HSE06 gives a neutral Si vacancy in CaH2ZnSiO5 (Cc) (40-atom cell) an avg. 1NN radial relaxation around the defect (+ outward, − inward) of -0.216 Å and a maximum host-atom displacement of 1.284 Å.

r2SCAN predicts that a neutral Ru vacancy in VRu2Zn (Fm-3m) (32-atom cell) has an avg. 1NN radial relaxation around the defect (+ outward, − inward) of -0.069 Å and a maximum host-atom displacement of 0.164 Å.

HSE06 gives a neutral La-on-Ca antisite in Ca2LaTaO6 (R-3) (30-atom cell) an avg. 1NN radial relaxation around the defect (+ outward, − inward) of 0.035 Å and a maximum host-atom displacement of 0.312 Å.

r²SCAN+D3(BJ) predicts that a neutral Sn vacancy (next to 2 S and 4 Se) in HfSn3S6Se2 (Pm) (24-atom cell) has an avg. 1NN radial relaxation around the defect (+ outward, − inward) of -0.319 Å and a maximum host-atom displacement of 1.280 Å.

r2SCAN predicts that a neutral Sr vacancy in NaSrRu2O6 (Pmc21) (40-atom cell) has an avg. 1NN radial relaxation around the defect (+ outward, − inward) of 0.057 Å and a maximum host-atom displacement of 0.273 Å.

HSE06 predicts that Va_S^{0} (next to 3 Cd and 1 Mg) in Mg2Cd4S3Se3 (P3m1, trigonal) (36 atoms per supercell) has an avg. 1NN radial relaxation around the defect (+ outward, − inward) of -0.289 Å and a maximum host-atom displacement of 0.334 Å.

r2SCAN gives Va_Y^{0} (next to 2 P, 1 S and 3 Se) in Y8P3Se4S (R-3m, rhombohedral) (32 atoms per supercell) an avg. 1NN radial relaxation around the defect (+ outward, − inward) of 0.025 Å and a maximum host-atom displacement of 0.064 Å.

r2SCAN predicts that Va_Cu^{0} (site 2 of 2) in PtCuAl (P-3m1, trigonal) (36 atoms per supercell) has an avg. 1NN radial relaxation around the defect (+ outward, − inward) of -0.037 Å and a maximum host-atom displacement of 0.163 Å.

r2SCAN gives Va_Ba^{0} in BaPd3Ga4 (P4/mmm, tetragonal) (32 atoms per supercell) an avg. 1NN radial relaxation around the defect (+ outward, − inward) of -0.034 Å and a maximum host-atom displacement of 0.059 Å.

r2SCAN predicts that a neutral Ti-on-Si antisite (7-fold site) in TiCoNi2Si2 (P21/m) (24-atom cell) has an avg. 1NN radial relaxation around the defect (+ outward, − inward) of 0.153 Å and a maximum host-atom displacement of 0.783 Å.

PBEsol predicts that Va_P^{0} in LaMnNP (P4/nmm, tetragonal) (32 atoms per supercell) has an avg. 1NN radial relaxation around the defect (+ outward, − inward) of 0.132 Å and a maximum host-atom displacement of 0.132 Å.

r2SCAN gives Va_S^{0} in Li2Cu2TiS4 (I-42m, tetragonal) (36 atoms per supercell) an avg. 1NN radial relaxation around the defect (+ outward, − inward) of -0.080 Å and a maximum host-atom displacement of 1.142 Å.